Formula  Symmetry  System  Method  Remark  Result
wurtzite-phase Al₀.₆₇Sc₀.₃₃N (0001) layer between two grounded Ru (0001) contacts  -  8 cation planes thick, ordered alloy with zigzag chains of the rarer cation, hcp Ru strained to fit the film, abrupt single-domain model, with 1/3 N removed for each outermost cation at its top interface, polarized toward the top interface  RPBE on r2SCAN+rVV10 geometries  the same calculation in HSE06 missed its lab check  electron barrier (interface that the polarization points away from) 1.19 eV; electron barrier (interface that the polarization points toward) 0.71 eV; hole barrier (interface that the polarization points away from) 1.67 eV; hole barrier (interface that the polarization points toward) 2.15 eV
C  Fd-3m  Ge on C's site next to O on C's site, charge -1, spin 1/2, about C1 symmetry, nucleus: C with 3 C at 1.47 to 1.55 Å and 1 Ge at 2.24 Å, 2.94 Å from the atom with the most spin  PBEsol on HSE06 geometries  -  isotropic ¹³C hyperfine coupling a 39.9 MHz; axial ¹³C hyperfine coupling b (A∥ = a + 2b) 7.37 MHz; net spin on the atom (in its Voronoi cell) 0.064 electrons
reaction Al(acac)Cl* → Al(acac)* + Cl* on Al/Cu-terminated η2-CuAl(001) (axes b < c < a)  -  acac: acetylacetonate  harmonic transition-state theory on rev-vdW-DF2  this method missed its lab check on barriers  log10 of the forward rate constant in s⁻¹ (200 °C) 5.8; log10 of the forward rate constant in s⁻¹ (300 °C) 7.0; log10 of the forward rate constant in s⁻¹ (400 °C) 7.8; log10 of the backward rate constant in s⁻¹ (300 °C, per site at unit coverages) 11.3
hexagonal La₂O₃  #164  Ti_La center, charge 0, spin 1/2, about Cs symmetry, nucleus: O with 5 La at 2.45 to 2.80 Å, 3.35 Å from the atom with the most spin  hybrid DFT (HSE06)  -  isotropic ¹⁷O hyperfine coupling a -1.62 MHz; axial ¹⁷O hyperfine coupling b (A∥ = a + 2b) -0.37 MHz; quadrupole coupling eQVzz/h of ¹⁷O 0.95 MHz; field-gradient asymmetry η 0.17; net spin on the atom (in its Voronoi cell) 0.003 electrons
amorphous In-Zn mixed oxide with a molar In-to-Zn ratio of 5:1  -  In atom (bonded to 5 O at 2.10 to 2.15 Å), defect-free quenched configuration #6  DFT (r2SCAN)  such values missed their lab check, which had only other elements; a learned potential made the glass  quadrupole coupling C_Q of ¹¹⁵In 216 MHz; field-gradient asymmetry η 0.65
SiI4 adsorbed on Si/Ti-terminated Ti5Si3(0001)  -  -  rev-vdW-DF2  the program warned about an electronic state; some starts fell apart, so it may be short-lived  shortest bond from adsorbate I to surface Ti 2.79 Å; longest I-Si bond length within the adsorbate 2.67 Å
wurtzite ZnO with S on 4.17% of the anion sites  -  stress-free, Zn48O46S2 cell, uniform polarization reversal through the layered hexagonal structure  DFT (r2SCAN)  not checked against measurements  switching barrier 140.9 meV per formula unit; energy of the reversed state relative to the start, with the dopants left in place 0.0 meV per formula unit; spontaneous polarization (half the charge switched along c) 83.7 μC/cm²
interstitial F in the W(110) subsurface  -  most favorable subsurface site in the top 2.15 Å for the most weakly adsorbed atom at a coverage of 10.5 F atoms per nm² (6 per supercell), the rest left on the surface  r2SCAN+rVV10 on rescaled rev-vdW-DF2 geometries  the same calculation in rev-vdW-DF2 missed its lab check on pure metals  energy relative to F on the surface 5.27 eV
ordered Hf₀.₅Zr₀.₅O₂  #7  Hᵢ–F_O, O site, 1 Hf + 2 Zr neighbours at a mean 2.11 Å, net moment 1 μB at charge +1 and 0 μB at charge 0, metastable form at charge +1  DFT (r2SCAN)  one charge is never the lowest (negative U); from an extrapolated curve; such barriers missed their lab check, and real ones can be far lower  Marcus capture barrier (electron capture at charge +1) 0.43 eV
SiOₓ (amorphous, x = 1.5, cell formula Si₄₄O₆₆)  -  reaction Si-O + H2 → Si-H + H-O of one molecule with one Si-O bond, typical-bond average, N = 3  r2SCAN on r2SCAN+rVV10 geometries  the same calculation in r2SCAN+rVV10 missed its lab check on reaction energies; the glass is a bond-switching model; at some sites the attacked bond doesn't fully break  reaction energy (from the free gas and the empty glass, negative if favourable) 1.77 eV
H₂O on CH₂CHCHCH₂/Ru(0001) at a precoverage of 2.0 CH₂CHCHCH₂/nm²  -  surface cell area 1.02 nm²  optB88-vdW//rev-vdW-DF2  the same calculation in rev-vdW-DF2 missed its lab check on clean surfaces  adsorption energy (negative if bound) -0.48 eV; change in adsorption energy from the clean surface (positive if weaker) 0.12 eV
intermediate species in the vapor-phase oxidative addition Ru(CH₂CHCH₂)₂ + SiH₂Cl₂ → Ru(CH₂CHCH₂)₂(SiH₂Cl)Cl  -  total spin 0, having both the existing and the new bonds  ωB97X-D3(BJ)  -  entropy at 298 K and 1 bar relative to the separated reactants -181.3 J/(mol K); Ru-H distance (additional bond between the two reactants) 1.65 Å; Ru-H Mayer bond order (additional bond between the two reactants) 0.49; total Hirshfeld charge on the first reactant's atoms 0.11 e
surface reaction N₂H₄(ads) + I(ads) → NH₂NH(ads) + HI(ads) on Cu(111)  -  -  RPBE//rev-vdW-DF2  the path's real top is probably higher; a lower minimum lies just before the saddle; only an estimate, as no saddle converged  activation barrier from the separately adsorbed reactants 1.98 eV
MgO  Fm-3m  C on O's site, net spin 1 μB at charge +3 and 2 μB at charge +2, in a metastable form at charge +3  DD-r2SCAN + one-dimensional multiphonon theory with HSE06 coupling  it has rearranged away from the named sites; one charge is never the lowest (negative U); one vibration describes it poorly; the repulsion is overstated; such values missed their lab check badly, and real capture can be far faster  direct multiphonon capture cross-section at 300 K (hole capture at charge +2) 3.7e-22 cm²
the reaction SiH3Cl* → SiH3* + Cl* on Si-terminated CoSi2(111) precovered with 3.4 (EtCp) per nm²  -  1.49 nm² cell  r2SCAN+rVV10//rev-vdW-DF2  the same calculation in rev-vdW-DF2 missed its lab check on clean surfaces' barriers; the layer rearranges into a lower form than its reference; the surface itself rearranges; the layer has a lower arrangement that the search missed; no saddle, and the path may rise further  energy of the proposed path's top above the separately adsorbed products 2.26 eV
cubic GaAs  -  Feᵢ center, charge +2, spin 2, about C3v symmetry, nucleus: Ga with 4 As at 2.43 to 2.54 Å and 1 Fe at 2.86 Å, 2.86 Å from the atom with the most spin, mean of 3 alike  hybrid DFT (HSE06)  the isotropic part lacks core polarization  isotropic ⁶⁹Ga hyperfine coupling a 2.33 MHz; axial ⁶⁹Ga hyperfine coupling b (A∥ = a + 2b) 2.23 MHz
amorphous Ga-Zn oxide (Ga:Zn = 1:5)  -  O atom (bonded to 4 Zn; 2.69 Å from the defect) at an O vacancy with one H 2.1 Å away (charge -1; as H on metal; the missing O was bonded to 1 Ga and 2 Zn; the metals nearest to the vacant site are Ga at 1.4 Å, Zn at 1.7 Å, Zn at 1.7 Å, Zn at 2.9 Å and Ga at 3.2 Å)  DFT (r2SCAN)  not checked against measurements; a learned potential made the glass; metals trap two of the electrons, and in HSE06 such forms are almost never as stable as charge +1; without the cell's charged background, about 0.2 eV higher per unit of positive charge; with the core hole its sign may differ  initial-state O 1s binding-energy shift (relative to its element's mean in the defect-free film) -0.29 eV; initial-state O 1s binding-energy shift (relative to the same atom without the defect) -0.17 eV
α-cristobalite SiO2(101) with 4.9 single silanols per nm²  -  Ga atom (in C2H7GaN; bonded to N and C, and to 2 O of the surface) of the adsorbed product of the step O-GaEt2* + NH3 → O-GaEt(NH2)* + C2H6 (earlier: GaEt3 binds at O-H and loses Et as C2H6), coverage 0.61 per nm²  r2SCAN ΔSCF on r2SCAN+rVV10 geometries  not checked against measurements; the product may have lower forms  core-level Ga 2p3/2 binding-energy shift (relative to Ga bonded to 3 C in gaseous GaEt3) 0.76 eV; initial-state part of the Ga 2p3/2 shift (relative to Ga bonded to 3 C in gaseous GaEt3) 0.98 eV; final-state (screening) part of the Ga 2p3/2 shift (relative to Ga bonded to 3 C in gaseous GaEt3) -0.22 eV
reaction Cu(hfac)(cod)* → Cu(hfac)* + cod* on Al-terminated θ-CuAl2(001) precovered with 21.9 Cu per nm²  -  1.83 nm² cell, cod: 1,5-cyclooctadiene, hfac: hexafluoroacetylacetonate  harmonic transition-state theory on RPBE//rev-vdW-DF2  the surface itself rearranges; the layer rearranges into a lower form than its reference; an adsorbed state may be short-lived; it may split as it lands; the barrier may be far too high, as the path may not begin at the reactant's lowest pose; counts from the reactant's rearranged layer; the top may be too high, as its layer is in a higher form than the reactant's; the layer is metastable; only an estimate, as no saddle converged; may be too fast, as any rise to the separated fragments isn't counted; the reactant is unbound in this method, so this means little  log10 of the forward rate constant in s⁻¹ (200 °C) 8.2; log10 of the forward rate constant in s⁻¹ (300 °C) 8.9; log10 of the forward rate constant in s⁻¹ (400 °C) 9.4
amorphous InGaZnO4  -  reaction In-O + HF → In-F + H-O of one molecule with one In-O bond, at one 2.15 Å bond picked as typical, with the attacked In bonded to 5 O, and the leaving O to 1 Ga, 1 Zn and 2 In at angles of 105°, 106° and 120° to the bond  r2SCAN+rVV10  a learned potential made the glass; the molecule falls apart with no barrier; the attacked bond doesn't fully break  calculated gap of the cell at Γ (in the product) 1.33 eV
NiPr₂⁻ + SeCl fragmentation channel in DEA to gaseous SeCl(NiPr₂)  -  -  ωB97M-V//ωB97X-D3(BJ)  not checked against measurements  thermochemical threshold energy at 0 K 1.55 eV
Al  #225  vacancy-mediated Si diffusion, Al-site substitutional–vacancy pair, vacancy also on the Al site  PBEsol on r2SCAN geometries  the same calculation in r2SCAN missed its lab check on differences between solutes  activation energy of diffusion with equilibrium vacancies 1.22 eV; activation energy of diffusion at a fixed vacancy concentration 0.53 eV
amorphous 1:4:1 indium-gallium-zinc oxide  -  In atom (bonded to 5 O; 3.58 Å from the defect) at interstitial H (charge -1; as H on metal; nearest metals Ga at 1.7 Å, Ga at 1.8 Å, Ga at 2.7 Å, Ga at 2.9 Å and Zn at 3.2 Å)  HSE06 on r2SCAN geometries  such values missed their lab check, which had only other elements; a learned potential made the glass; usually not the lowest form at this charge  quadrupole coupling C_Q of ¹¹⁵In 287 MHz
single Zr atom on freestanding 1H-WS₂ monolayer with two adjacent S vacancies in the top S layer  -  at the highest point of the minimum-energy path through the sheet  r2SCAN+rVV10  -  height above the sheet's mid-plane 0.45 Å; Bader charge of Zr 1.32 e; Hirshfeld moment of Zr 0.00 μB; net spin moment 0.0 μB; shortest Zr-S distance 2.50 Å; shortest Zr-W distance 2.54 Å